Computed values

- InGaZnO4 (amorphous, low density, 5.24 g/cm³), H atom (neighbours Ga at 1.55 Å (which has 3 O); nearest O at 2.69 and 2.71 Å) at an O vacancy holding one H (charge 0; as H on metal; the missing O was bonded to 2 In and 1 Ga; nearest metals Ga at 2.0 Å, In at 2.3 Å, In at 2.9 Å, Ga at 3.0 Å and In at 3.5 Å): HSE06 on r²SCAN geometries (remark: a learned potential made the glass; it may ionize in a larger cell; this form is never the stable one in HSE06) net s spin on the atom (in its PAW sphere) 0.002 electrons
- amorphous In-Ga-Zn oxide (In:Ga:Zn = 2:3:1), H atom (neighbours Ga at 1.65 Å (which has 3 O), In at 1.95 Å (5 O); nearest O at 2.58 and 2.62 Å) at an O vacancy with one H 3.0 Å away (charge 0; as H on metal; the missing O was bonded to 2 In, 1 Ga and 1 Zn; the metals nearest to the vacant site are In at 1.9 Å, In at 2.0 Å, In at 2.6 Å, In at 2.9 Å and In at 3.4 Å): DFT (r2SCAN) (remark: a learned potential made the glass; the structure isn't a minimum in HSE06; this form is never the stable one in HSE06) net s spin on the atom (in its PAW sphere) 0.004 electrons
- amorphous In-Zn mixed oxide with a molar In-to-Zn ratio of 1:5, In atom (neighbours O at 2.12, 2.12, 2.21, 2.22, 2.30 and 2.33 Å; nearest metal Zn at 2.97 Å; 4.78 Å from the defect) at an O vacancy with one H 2.1 Å away (charge 0; as H on metal; the missing O was bonded to 4 Zn; the metals nearest to the vacant site are Zn at 1.9 Å, Zn at 2.0 Å, Zn at 2.1 Å, Zn at 2.4 Å and Zn at 2.7 Å): HSE06 on r²SCAN geometries (remark: a learned potential made the glass; it may ionize in a larger cell; this form is never the stable one in HSE06) net s spin on the atom (in its PAW sphere) 0.005 electrons, net p spin on the atom (in its PAW sphere) 0.000 electrons, net d spin on the atom (in its PAW sphere) 0.000 electrons
- amorphous oxide with a metal composition of In:Ga:Zn = 3:1:1, In atom (neighbours O at 2.09, 2.09, 2.12, 2.25, 2.37 and 2.63 Å; nearest metal Zn at 3.10 Å; 4.82 Å from the defect) at an O vacancy with one H 2.2 Å away (charge 0; as H on metal; the missing O was bonded to 2 In and 1 Ga; the metals nearest to the vacant site are In at 1.7 Å, Ga at 1.9 Å, In at 2.9 Å, Zn at 3.2 Å and In at 3.4 Å): HSE06 on r²SCAN geometries (remark: a learned potential made the glass; it may ionize in a larger cell; this form is never the stable one in HSE06) net s spin on the atom (in its PAW sphere) 0.006 electrons, net p spin on the atom (in its PAW sphere) 0.002 electrons, net d spin on the atom (in its PAW sphere) 0.000 electrons
- amorphous Ga2O3 (a-Ga2O3), Ga atom (neighbours O at 1.81, 1.84, 1.84 and 1.88 Å; nearest metal Ga at 3.10 Å; 4.6 Å from the defect) at an O vacancy holding one H (charge 0; as H on metal; the missing O was bonded to 3 Ga; nearest metals Ga at 1.7 Å, Ga at 2.5 Å, Ga at 2.7 Å, Ga at 3.2 Å and Ga at 3.7 Å): HSE06 on r²SCAN geometries (remark: a learned potential made the glass; this form is never the stable one in HSE06) net s spin on the atom (in its PAW sphere) 0.003 electrons, net p spin on the atom (in its PAW sphere) 0.003 electrons, net d spin on the atom (in its PAW sphere) 0.001 electrons
- amorphous Ga-Zn mixed oxide with a molar Ga-to-Zn ratio of 5:1, Ga atom (neighbours O at 1.90, 1.91, 1.95, 1.96 and 1.98 Å; nearest metal Ga at 2.81 Å; 2.91 Å from the defect) at an O vacancy holding one H (charge 0; as H on metal; the missing O was bonded to 3 Ga; nearest metals Ga at 1.5 Å, Ga at 2.9 Å, Ga at 3.1 Å, Ga at 3.2 Å and Ga at 3.3 Å): HSE06 on r²SCAN geometries (remark: a learned potential made the glass; this form is never the stable one in HSE06) net s spin on the atom (in its PAW sphere) 0.005 electrons, net p spin on the atom (in its PAW sphere) 0.005 electrons, net d spin on the atom (in its PAW sphere) 0.001 electrons
- amorphous Ga-Zn oxide (Ga:Zn = 1:5), O atom (neighbours Zn at 1.92 Å (which has 4 O), Zn at 1.93 Å (4 O), Zn at 2.00 Å (4 O), Zn at 2.03 Å (3 O); 6.33 Å from the defect) at an O vacancy holding one H (charge 0; as H on metal; the missing O was bonded to 2 Ga and 1 Zn; nearest metals Ga at 1.9 Å, Ga at 2.1 Å, Zn at 2.5 Å, Zn at 2.8 Å and Zn at 2.8 Å): DFT (r2SCAN) (remark: a learned potential made the glass; it may ionize in a larger cell; this form is never the stable one in HSE06) net s spin on the atom (in its PAW sphere) 0.008 electrons, net p spin on the atom (in its PAW sphere) 0.039 electrons
- amorphous oxide with a metal composition of In:Ga:Zn = 3:2:1, In atom (neighbours O at 2.10, 2.13, 2.17, 2.21, 2.24 and 2.53 Å; nearest metal Ga at 3.02 Å; 5.0 Å from the defect) at an O vacancy with one H 3.4 Å away (charge 0; as H on metal; the missing O was bonded to 2 In and 2 Ga; the metals nearest to the vacant site are Ga at 1.9 Å, In at 2.0 Å, Zn at 2.2 Å, Ga at 2.9 Å and Zn at 3.7 Å): DFT (r2SCAN) (remark: a learned potential made the glass; this form is never the stable one in HSE06) net s spin on the atom (in its PAW sphere) 0.003 electrons, net p spin on the atom (in its PAW sphere) 0.001 electrons, net d spin on the atom (in its PAW sphere) 0.000 electrons
- amorphous Ga-Zn mixed oxide with a molar Ga-to-Zn ratio of 1:2, Zn atom (neighbours O at 1.91, 2.00 and 2.09 Å; nearest metal Zn at 2.61 Å; 2.27 Å from the defect) at an O vacancy holding one H (charge 0; as H on metal; the missing O was bonded to 1 Ga and 3 Zn; nearest metals Ga at 2.0 Å, Zn at 2.0 Å, Zn at 2.3 Å, Zn at 2.4 Å and Ga at 3.6 Å): HSE06 on r²SCAN geometries (remark: a learned potential made the glass; this form is never the stable one in HSE06) net s spin on the atom (in its PAW sphere) 0.076 electrons, net p spin on the atom (in its PAW sphere) 0.068 electrons, net d spin on the atom (in its PAW sphere) 0.009 electrons
- amorphous In-Zn oxide (In:Zn = 5:1), H atom (neighbours In at 1.82 Å (which has 6 O), In at 2.24 Å (4 O), In at 2.26 Å (5 O); nearest O at 2.27 and 2.41 Å) at an O vacancy with one H 2.3 Å away (charge 0; as H on metal; the missing O was bonded to 3 In; the metals nearest to the vacant site are In at 1.9 Å, In at 2.1 Å, In at 2.2 Å, In at 2.9 Å and In at 3.3 Å): DFT (r2SCAN) (remark: a learned potential made the glass; it may ionize in a larger cell; this form is never the stable one in HSE06) net s spin on the atom (in its PAW sphere) 0.024 electrons